DFT results

Within r²SCAN+rVV10 with HSE06 band edges, the Al(111)–single-layer ZrNCl interface (remark: this method failed a lab check: a barrier's change between two contacts, against spectra) is found to have a Schottky barrier to the conduction band of 0.196 eV and a Schottky barrier to the valence band of 2.69 eV.